First-principles data

Crystal  Symmetry  Case  Theory  Mean electron mass [m_e]
CsInS3  P2_1/c  -  DFT-PBE  0.61
GeSiO4  Cmmm  uniaxial [100] strain of +1.6%  PBE+D3  0.31